Calculated properties

compound, space group, case, theory, frequency of the lowest Γ-point optical mode (negative values denote imaginary frequencies) [1/cm]
NaNbCl6, -, sheet, DFT (PBEsol), 20.18
NbCr4C5, "R-3m, No. 166", -, PET-OMat-S (machine-learned potential), 52.28
InGaAlP3, "Imm2, No. 44", (001)-plane biaxial strain: +3%, DFT (PBEsol), 76.21
Hf4Si3Ge, P2/m, -, PET-OMat-S (machine-learned potential), -77.58
HfCoPdSi2, "Cmme, No. 67", -, PET-OMat-S (machine-learned potential), 81.02
Mg3Na2P2S, P4/mmm, -0.8% biaxial strain in the (001) plane, SevenNet-0 (machine-learned potential), 42.10
KNbO3, "Pm-3m, No. 221", "+2.4% strain along [111], no Poisson relaxation", DFT-LDA, -164.7
GaAlNSb, R3m, -, PET-OMat-S (machine-learned potential), 35.54